rVV10 gives ZrTe2 (space group R-3m) (-1% biaxial strain in the (0001) plane) a lowest optical-branch frequency at the BZ center (negative for an imaginary mode) of 93.70 cm-1.

HSE gives RbLi2InBr4Cl2 (space group P-1, triclinic) (remark: doubtful: it includes the strain energy of another functional's geometry) an energy relative to the composition-weighted average of RbLi2InCl6 and RbLi2InBr6 in their R-3 forms of 0.182 meV per atom.

AM05 predicts that Sc2Ag3 (space group I4/mmm, tetragonal) has an electronic density of states near the Fermi level (within about 0.4 eV) of 0.733 states/eV per atom.

GGA-PBEsol gives WO3 (space group P-421m) (-2.25% biaxial strain in the (100) plane, other dimensions held) a lowest optical-branch frequency at the BZ center (negative for an imaginary mode) of -187.2 cm-1.

revM11 gives Mg4SSe3 (space group Cm) a theoretical smallest direct gap of 8.511 eV.

GGA-PBEsol gives PbZnSnTe3 (space group Imm2, orthorhombic) an E_form of -0.24 eV per atom.

r2SCAN+D3(BJ) gives ZrCl3Br (space group Pmn21, orthorhombic) (same cell size and shape as SnCl3Br) a mean nearest-neighbour (NN) spacing of 2.353 angstrom and a Zr-site bond length averaged over the 4 nearest neighbours of 2.361 angstrom.

rev-vdW-DF2 gives CuAgCdGeTe4 (space group I-4, tetragonal) an E_form of -0.12 eV per atom.

r2SCAN+D3(BJ) gives RbPt2Se3 (space group R-3m, rhombohedral) (remark: without LO-TO splitting) a highest-frequency Γ mode without LO–TO splitting of 228 cm-1.

r2SCAN+rVV10 predicts that Nb4Rh4Ga2BiSb (space group I-4, tetragonal) has a volume of 18.7 A^3/atom.

r²SCAN gives ordered Sn0.5Si0.5O2 (space group I-4, tetragonal) a volume of 17.8 A^3/atom.

r2SCAN+D3(BJ)-ATM+SOC predicts that TaZrCN (space group Pmm2, orthorhombic) has a volume of 11.5 A^3/atom.

GGA-PBEsol predicts that BaLuPd2P2 (space group P-3m1) has a resistivity ρ at 300 K of 21.9 uOhm cm.

HSE predicts that MgCdHgS3 (space group P-4m2) has a theoretical smallest direct gap of 1.988 eV.

rSCAN gives 2H-GaP a relative energy vs. the sphalerite-type polymorph of 9.71 meV per atom.

B3LYP gives NaGaAs (space group C2/m, monoclinic) ((001) biaxial strain, ε = -2%) a lowest optical-branch frequency at the BZ center (negative for an imaginary mode) of 82.18 cm-1.

HSE predicts that LaMn2Al2C (space group P4/mmm) has a total magnetic moment per atom of 0.99 μB per atom.

HSE06+D3 predicts that HgAlSF (space group P3m1, trigonal) (remark: without LO-TO splitting) has a highest-frequency Γ mode without LO–TO splitting of 874 cm-1.

MS1 predicts that Cd2SSe (space group R3m) (-3% biaxial strain in the (0001) plane) has a strain energy per atom of 15.29 meV per atom and a mean in-plane stress (negative in compression) of -2.856 GPa.

GGA-PBEsol predicts that InB2As3 (space group Imm2, orthorhombic) has a volume of 17.5 A^3/atom.

r²SCAN gives Ga3BP4 (space group Amm2, orthorhombic) a conduction-band effective mass of 0.36 m_0.

r²SCAN predicts that Ag2HgSiSe3Te (space group Cm) (+1.5% biaxial strain in the (001) plane) has a strain energy per atom of 1.555 meV per atom and a mean in-plane stress (negative in compression) of 0.601 GPa.

HSE predicts that SrCu2S2 (space group P-3m1, trigonal) has a volume of 18.9 A^3/atom.

mBEEF gives Ba3MoO6 (space group R-3, rhombohedral) an E_form of -2.83 eV per atom.

HSE gives CaIn2O4 (space group Fd-3m, cubic) ((001) biaxial strain, ε = -2.4%) a volume of 14.0 A^3/atom.

BLYP gives MgTiPtPd (space group F-43m, cubic) (remark: doubtful: it includes the strain energy of another functional's geometry) an E_form of -0.83 eV per atom.

GGA-PBEsol predicts that Ti8CN (space group Fm-3m, cubic) (remark: without LO-TO splitting) has a highest-frequency Γ mode without LO–TO splitting of 630 cm-1.

LDA gives LaCoO3 (space group R-3c) an electronic density of states near the Fermi level (within about 0.2 eV) of 0.698 states/eV per atom.

GGA-PBEsol predicts that Ti3RuZn4 (space group P4/mmm) has a volume of 14.7 A^3/atom.

GGA-PBEsol predicts that TlPF6 (space group R-3m, rhombohedral) ((0001) biaxial strain, ε = +1.6%) has a strain energy per atom of 0.665 meV per atom and a mean in-plane stress (negative in compression) of 0.419 GPa.

PET-MAD-S 1.6 (machine-learned potential) gives MgSc2B6 (space group P6/mmm) a lowest optical-branch frequency at the BZ center (negative for an imaginary mode) of 254.0 cm-1.

GGA-PBEsol gives KLuSe2 (space group P-3m1) an E_form of -1.68 eV per atom.